Computed values

## 4H-SiC, Ta(i) defect
DD-RSH-CAM results
minimum Ta–C interatomic distance in charge state -1: 2.20 Å